Calculated properties

* CeVO4 (I41/amd): BEEF-vdW spin magnetic moment of Ce 0.92 μ_B
* As1 Ce1 Rh1 (No. 62): PBE+D3 spin magnetic moment of Ce 0.00 μ_B